First-principles data

r²SCAN+rVV10 run on Ta(NtBu)(NEt2)3 adsorbed on Si(100)-(2×1), with one H on each dimer atom, coverage 0.42 per nm², intact finished: closest-contact distance between adsorbate H and surface H atoms not bonded to each other = 2.24 Å